{"formula": "Cu3ScS3", "sg": "R-3", "xc": "DD-r2SCANH with spin-orbit coupling", "computed band gap [eV]": 1.78, "experimental value": "Cu3ScS3 (trigonal, P-3): band gap = 1.86 eV (thermal gap from conductivity)"}
{"formula": "rock-salt tin(II) sulfide", "sg": "Fm3̄m, #225", "case": "compare: structure", "xc": "PBE against the same structure", "PBE energy relative to the lower-energy structure reported in the trial [meV/atom]": 43}